Computed values

- Be-doped wurtzite ZnO with Be on 8.33% of cation sites, (0001) film, equibiaxial strain 0%, one SQS realization (Zn44Be4O48), single polarization domain: DFT (r2SCAN) (remark: the same calculation in r2SCAN+rVV10 missed its lab check) d33,f (clamped film, out-of-plane) 5.25 pm/V